DFT results

ZnF⁻ + I dissociation channel of isolated ZnFI⁻ by ωB97M-V//ωB97X-D3(BJ) (remark: not checked against measurements) => dissociation energy at 0 K 2.37 eV
an extra Na atom in amorphous Ta3N5, charge +1, mean over cells' lowest sites by r2SCAN (remark: this method missed its lab check; a learned potential made the glass) => distance from Na to its nearest atom 2.37 Å
a-In–Ga–Zn–O with cation ratio In:Ga:Zn = 1:3:2, 13 O atoms (those within 4 Å of the defect) at interstitial H (charge -1; as H on metal; nearest metals In at 1.7 Å, Zn at 1.9 Å, Ga at 2.3 Å, Ga at 2.9 Å and In at 3.3 Å) by r2SCAN (remark: not checked against measurements; a learned potential made the glass; usually not the lowest form at this charge; without the cell's charged background, about 0.2 eV higher per unit of positive charge) => mean initial-state O 1s binding-energy shift (relative to the same atoms without the defect) -0.14 eV
the gas-phase reaction Sc(NHMe)3 → Sc(NHMe)2 + NHMe by a collision-limit estimate on r2SCAN-D4//PBE0-D3(BJ) (remark: not checked against measurements) => log10 of an upper bound on the high-pressure rate constant in s⁻¹ (200 °C) -21.9, log10 of an upper bound on the high-pressure rate constant in s⁻¹ (300 °C) -14.8, log10 of an upper bound on the high-pressure rate constant in s⁻¹ (400 °C) -9.8
amorphous oxide of In and Zn in the atomic ratio 2:1, In atom (bonded to 6 O; 2.75 Å from the defect) at interstitial H (charge +1; as a hydroxyl; nearest metals Zn at 2.3 Å, In at 2.6 Å, In at 2.7 Å, In at 2.8 Å and In at 2.8 Å) by r2SCAN (remark: not checked against measurements; a learned potential made the glass; without the cell's charged background, about 0.2 eV higher per unit of positive charge; with the core hole its sign may differ) => initial-state In 1s binding-energy shift (relative to its element's mean in the defect-free film) 0.07 eV, initial-state In 1s binding-energy shift (relative to the same atom without the defect) 0.20 eV
isolated slab of 6 cation layers cut parallel to the (100) plane of β-Ga2O3 (space group C2/m), indexed on a 12.2 × 3.0 × 5.8 Å cell, 2×1 cell, with 2 × (O replaced by NH) on each face per 35 Å² cell by r2SCAN+rVV10 (remark: not checked against measurements; sensitive to the arrangement of H; the k-mesh can miss a band edge) => ionisation energy (mean of both faces) 5.35 eV, electron affinity (mean of both faces) 2.73 eV, calculated band gap (counting any surface states) 2.62 eV
bare Mo(110), reaction pyrrole → C4H4N* + H* (by C-H scission), 1.12 nm² cell, gas at 10 Pa by transition-state theory on optB88-vdW//r2SCAN+rVV10 (remark: r2SCAN+rVV10 missed its lab check on sticking probabilities) => Arrhenius activation energy of the reaction from the adsorbed state (250 °C) 0.76 eV, log10 of the rate constant of the reaction from the adsorbed state in s⁻¹ (250 °C) 6.3, log10 of the reverse rate constant in s⁻¹ (250 °C) 3.5, log10 of the reaction probability per collision (250 °C) 0.0
polar orthorhombic (Pca21) Hf0.5Zr0.5O2 with Ba on 3.12% of the cation sites and compensating vacancies on 1.56% of the O sites, (001) film at -1% biaxial strain, one quasi-random Zr16Hf15BaO63 cell, single domain, axis 1 the long one and 3 along the polarization as counted from fluorite by LDA (remark: not checked against measurements) => piezoelectric constant d33,f of a clamped film (along its normal) -3.85 pm/V
gas-phase dissociative ionization e⁻ + Al(tBu)Cl2 → AlCl2⁺ + tBu + 2 e⁻ by B2GP-PLYP-D3(BJ)//ωB97X-D3(BJ) (remark: not checked against measurements) => thermochemical threshold energy at 0 K 10.79 eV
an O vacancy near the interface of HfO2/SiO2 on Si(001), 0.7 Å into the amorphous SiO2 from interface 1, the upper (001) face of Si against SiO2, total charge 0, reaction: Si-Si + HF → Si-F + H-Si by r2SCAN (remark: one path at one site in one model; an end point may not be fully relaxed; not checked against measurements) => energy of the transition state relative to the neutral site alone and HF in the gas 0.82 eV, energy of the final state relative to the neutral site alone and HF in the gas -1.98 eV
a-SiO2 with an OH site density of 4.1 sites/nm², reaction O-[C3H9Si]* + InCp → O-In* + [C3H9Si]C5H5 (InCp = (cyclopentadienyl)indium) at a full inhibitor layer of (dimethylamino)trimethylsilane (bound by SiMe3(NMe2) + H* → SiC3H9* + C2H7N; 2.8 per nm²), less one molecule per cell,, surface cell area 1.45 nm² by rev-vdW-DF2//r2SCAN+rVV10 (remark: not checked against measurements; one patch of a glass that a learned potential made; the slab has a lower form) => transition-state energy (relative to the separated reactants) 2.06 eV, activation barrier (from the adsorbed state) 2.60 eV, reaction energy (from the separated reactants to the adsorbed products) 0.55 eV, reaction energy (from the separated reactants to the separated products) 1.26 eV
bare (010) surface of NiSi (space group Pnma, b < a and b < c), surface Si atom (bonded to 4 Ni and Si, and to Cl of the adsorbate; 0.1 Å above the adsorbate-free surface's top heavy atom) beside reacted PCl3 (split into Cl2P (on Ni and Si) and Cl (on Si)), 0.89 nm⁻² coverage by r2SCAN+rVV10 (remark: the thin slab distorts; the surface is metastable, as it has a lower form; other products may be lower) => shortest bond length Si-Ni 2.25 Å, longest bond length Si-Ni 2.42 Å, bond length Si-Si 2.49 Å, bond length Si-Cl (to the adsorbate) 2.09 Å
single Rh adatom at a B-type step on Rh(111) with Sn in every other edge site by transition-state theory on r2SCAN+rVV10 with PBEsol's prefactor (remark: this method missed its lab check on barriers; the adatom is metastable, as it's lower once it enters or rearranges the surface; the slab's magnetism may be an artefact; the added element's arrangement is assumed; the prefactor is assumed, and may be tenfold off; only a scale, as the barrier is under 3 kT) => rate per path of descending the step by exchange (400 °C) 1.6e+11 s⁻¹
SiO2 on Si3N4, Si atom (bonded to 4 N at 1.71 to 1.84 Å; 3.1 Å from the defect's centre; 6.9 Å into the amorphous Si3N4 from the interface) at an N vacancy (charge -2; spin moment 1 μB; 4.6 Å into the amorphous Si3N4 from the interface) in a stack by HSE06 (remark: one small model of the interface; atoms move off their sites) => intrinsic-atomic-orbital (IAO) charge of Si (ground state) 1.50 e
transition state in the aqueous cleavage of the Sn-O bond of Sn(CH3)(OH)2-OSn(OH)2CH3 (a cluster model of a tin-oxo resist) by water, 3 further explicit waters, in pure water, hydrolysis; at this point: Sn-O breaks by ωB97M-V/SMD//B3LYP-D4 => Sn-O Wiberg bond order (bond to the leaving group) 0.10, intrinsic atomic orbital charge on the central Sn 1.84 e, intrinsic atomic orbital charge on the leaving O -0.90 e
a-SiO2 between two TiN(001) contacts (1.7 extra O/nm²), Ti atom (bonded to 1 O at 1.78 Å and 5 N at 2.08 to 2.38 Å; bonded to the added O; 0.3 Å outside the electrode's outer plane) at interstitial O (2.0 Å into the amorphous SiO2 from the electrode's outer plane) in a stack by PBEsol ΔSCF on r2SCAN geometries (remark: atoms' shifts narrowly missed their lab check; one small model of the interface) => core-level Ti 2p3/2 binding energy (from the Fermi level, calibrated to one measured line) 456.35 eV, core-level Ti 2p binding-energy shift (relative to the mean line inside the electrode without the defect) 0.80 eV, initial-state part of the Ti 2p shift (relative to the mean line inside the electrode without the defect) 0.55 eV, final-state (screening) part of the Ti 2p shift (relative to the mean line inside the electrode without the defect) 0.25 eV
reaction of HBr with In(OH)2(H2O)–OIn(OH)2(H2O) (model compound for In2O3) that cleaves the In–O linkage in aqueous solution, pathway with the new ligand coordinating to the metal first, 3 additional explicit waters, preformed etchant complex at 1 mol/L by r2SCAN-D4/SMD//B3LYP-D4 (remark: this method missed its lab check; includes the metal's uptake of water; the metal may hold too few waters; forms with a further bridge, which can be much lower, were left out) => Gibbs energy of the reactant complex relative to the separated reactants (25 °C) -86.9 kJ/mol, Gibbs energy of the first transition state relative to the separated reactants (In-Br forms, 25 °C) -81.4 kJ/mol, Gibbs energy of the second transition state relative to the separated reactants (In-O breaks, 25 °C) -94.5 kJ/mol, Gibbs energy of the product complex relative to the separated reactants (25 °C) -100.6 kJ/mol
hawleyite (cadmium sulfide), Cl_i by r2SCAN => Bader charge of the Cl atom (defect charge +1) -0.33 e, Bader charge of the Cl atom (defect charge -1) -0.66 e
indium phosphide (F-43m), APB on (110), after in-plane rigid-body translation from the ideal structure, hole concentration 2×10²⁰ cm⁻³ by r2SCAN => expansion normal to the fault 0.00 Å
gas-phase dissociative electron attachment e⁻ + GeH2Me2 → GeHMe2 + H⁻ by r2SCAN-D4//ωB97X-D3(BJ) (remark: not checked against measurements) => thermochemical threshold energy at 0 K 2.82 eV
layer of surface-bound CHC on (131)-oriented C54-TiSi2 with silicon–titanium termination (unit cell with a < b < c), supercell area of 1.11 nm² by rev-vdW-DF2 (remark: not checked against measurements; the surface itself rearranges; lies above a mixture of thinner and denser layers in rev-vdW-DF2) => mean formation energy per adsorbate (7.2 per nm², against CH4(g) and H2(g)) 3.19 eV
bare TiN(100), bis(tert-butylimido)bis(dimethylamido)molybdenum adsorbed on a full inhibitor layer of bis(dimethylamino)dimethylsilane (bound by SiMe2(NMe2)2 → SiC4H12N* + C2H6N*; 1.1 per nm²), less one molecule per cell,, 1.78 nm² cell, gas at 10 Pa by transition-state theory on rev-vdW-DF2//r2SCAN+rVV10 (remark: not checked against measurements; with estimated vibrations) => log10 of the equilibrium fractional coverage by the intact molecule, ignoring reactions (250 °C) 0.0
gas-phase reaction Mg(tBu)2 → MgH(tBu) + Me2C=CH2 by ωB97M(2)//PBE0-D3(BJ) (remark: not checked against measurements) => activation enthalpy at 298 K (one step) 143.9 kJ/mol
gas-phase reaction CH3C(O)OH + cyclo[OSiH2OSiH2] → CH3C(O)OSiH2OSiH2OH, second reactant: a molecular model of a siloxane ring of two Si; surface modeled: silica by transition-state theory with Eckart tunneling on PW6B95-D3(BJ)//ωB97X-D3(BJ) (remark: not checked against measurements; overstated, as the saddle lies below the reactants) => log10 of the rate constant in cm³ molecule⁻¹ s⁻¹ (100 °C, high-pressure limit) -11.1, log10 of the rate constant in cm³ molecule⁻¹ s⁻¹ (200 °C, high-pressure limit) -11.8, log10 of the rate constant in cm³ molecule⁻¹ s⁻¹ (300 °C, high-pressure limit) -12.3, log10 of the rate constant in cm³ molecule⁻¹ s⁻¹ (400 °C, high-pressure limit) -12.6
a-In–Ga–Zn–O with cation ratio In:Ga:Zn = 5:1:6, Zn atom (bonded to 4 O at 1.91 to 2.18 Å), defect-free quenched configuration #1 by r2SCAN (remark: such values missed their lab check; a learned potential made the glass; the sign means little, as η is near 1) => quadrupole coupling C_Q of ⁶⁷Zn -22.9 MHz, field-gradient asymmetry η 0.95
initially bare a-InGaZnO4 after replacement of 1.7 O/nm² with Cl (2 Cl per O replaced), 1.16 nm² supercell by r2SCAN+rVV10 (remark: from a provisional projection; one patch of a glass that a learned potential made) => mean Cl-Ga ICOHP (added Cl bonded to 1 Ga) -7.52 eV, mean Cl-Ga bond order ICOBI (added Cl bonded to 1 Ga) 0.96
bare Ru(0001) surface, surface Ru atom (bonded to 9 Ru, and to Si and Cl of the adsorbate; 0.2 Å above the adsorbate-free surface's top heavy atom; one of 3 alike) beside reacted Si2Cl6 (split into ClSi (on Ru), 3 × Cl (on Ru) and Cl2Si (on Ru)), 0.99 nm⁻² coverage by r2SCAN+rVV10 (remark: other products may be lower) => shortest bond length Ru-Ru 2.66 Å, longest bond length Ru-Ru 2.75 Å, bond length Ru-Si (to the adsorbate) 2.45 Å, bond length Ru-Cl (to the adsorbate) 2.47 Å
Si3N4 on the polar faces of GaN, N atom (bonded to 1 H at 1.01 Å and 2 Si at 1.71 Å; 5.5 Å into the amorphous Si3N4 from the interface at the Ga face (0001) of GaN) in a stack by r2SCAN ΔSCF on HSE06 geometries (remark: atoms' shifts narrowly missed their lab check; one small model of the interface; includes this model's interface dipole) => core-level N 1s binding-energy shift (relative to the mean line inside the GaN) 0.12 eV
wurtzite Al0.75Sc0.25N with P on 8.33% of the anion sites, stress-free, one quasi-random Al36Sc12P4N44 cell, uniform polarization reversal through the layered hexagonal structure by HSE06 on r2SCAN+rVV10 geometries (remark: not checked against measurements) => switching barrier 216.3 meV per formula unit
ZrO2:Ce (Pca2₁, Ce on 6.25% of cation sites), coherently strained (001) film, +3% biaxial, disorder represented by one Zr30Ce2O64 quasirandom cell, single ferroelectric domain, 1-axis long, 3-axis parallel to the fluorite-referenced polarization by LDA (remark: not checked against measurements) => piezoelectric constant d33,f of a clamped film (along its normal) -8.64 pm/V
amorphous oxide of In and Ga in the atomic ratio 3:1, O atom (bonded to 3 In and 1 Ga at 1.87 to 2.45 Å), defect-free quenched configuration #2 by LAK on r2SCAN geometries (remark: such values missed their lab check; a learned potential made the glass) => quadrupole coupling C_Q of ¹⁷O 2.39 MHz
SiH4 adsorbed on tetragonal SrTiO3(001) with a hydroxylated SrO termination carrying 3.3 OH shared between two Sr atoms and 3.3 lattice OH per square nanometre, molecularly adsorbed at 0.83 per nm² by r2SCAN+rVV10 (remark: not checked against measurements; the real surface's reconstruction is left out; the surface is metastable, as it has a lower form) => adsorption energy (negative if bound) -1.25 eV